compound  space group  theory  average volume per atom [Å3/atom]
SnGeSi4  Cm  AM05  22.8